Calculated properties

Crystal; System; Method; Remark; Result
amorphous SiO2 with 4.1 OH per nm²; "band of the C-H stretch of CH2 bonded to C and N (mixed with the antisymmetric C-H stretch of CH2 bonded to two C; the highest in wavenumber of 3 such; 2 modes per cell) at the reacting site after the step O-H* + SiMe3(NC4H8) → O-SiMe2(NC4H8)* + CH4, 1.5 nm² cell"; rev-vdW-DF2; "such values missed their lab check in r2SCAN+rVV10; one small patch, and a learned potential made the glass; the product may have lower forms"; intensity-weighted band center in the harmonic approximation 2993 1/cm
cleavage of SiF3-SiH2BH3⁻ at its Si-Si bond by OH⁻ in water, as a cluster model for boron-doped silicon; explicit solvation by 3 further H2O, 1 mol dm⁻³ etchant, by an associative mechanism; ωB97M-V/C-PCM//B3LYP-D4; "this method missed its lab check; continuum solvation is poor at so high a charge"; "Gibbs free energy of activation ΔG‡ at 25 °C for the greatest climb from the reactants or any previously reached minimum 124.2 kJ mol⁻¹; log10 of the reaction rate per bond in 1/s from the Eyring equation at 25 °C with 1 M etchant -9.0"
monoclinic gallium(III) oxide; Na_Ga, charge -2, at a 6-fold site of Ga, Cs symmetry, atom: the defect's Na, with 6 O as neighbours; r2SCAN meta-GGA; -; "Einstein frequency along the stiffest axis (all other atoms fixed) 352 1/cm; Einstein wavenumber along the intermediate principal axis (all other atoms fixed) 331 1/cm; Einstein wavenumber along the softest principal axis (all other atoms fixed) 263 1/cm; largest wavenumber from the one-atom partial Hessian (rest of the 80-site supercell frozen, one k-point) 356 1/cm"
HfO2 (tetragonal, P42/nmc) with 1.56% of the anions replaced by S; no external stress, supercell composition Hf32O63S; HSE06 on r2SCAN+rVV10 geometries; "not checked against measurements; the tetragonal cell is distorted, and is tetragonal only on average"; "HOMO energy relative to the polar Pca2_1 phase, anion-aligned -0.16 eV; E_CBM − E_CBM(polar Pca21 phase), aligned at the anions 0.05 eV"